Calculated properties

Q: What does r²SCAN shifted to the HSE06 gap give for RbNa3Li12Si4O16 (I4/m)?
A: The refractive index for 589 nm light polarised normal to the c axis is 1.60 and the index of refraction for c-polarized light (589 nm) is 1.59.

Task: estimate the r²SCAN shifted to the HSE06 gap result for CaCdP2O7 (P-1).
Answer: refractive index at 589 nm nearly normal to the ac plane 1.69, index of refraction at 6° to the a-axis for a wavelength of 589 nm 1.70 and refractive index at 589 nm at 7° to the c axis 1.70

Q: What does r²SCAN shifted to the HSE06 gap give for Na2Nb3F9 (C2/m)?
A: The refractive index along the b axis at 589 nm is 2.91, the refractive index (589 nm, nearly ⊥ ab plane) is 3.03 and the index of refraction at 9° to the a-axis for a wavelength of 589 nm is 3.23.

Task: estimate the r²SCAN+rVV10 shifted to the HSE06 gap result for KCrP2SeS6 (C2).
Answer: index of refraction at 589 nm for light polarized perpendicular to the ab-plane 2.29, refractive index along the b axis at 589 nm 2.51 and real part of the refractive index for E ∥ a at 589 nm 2.58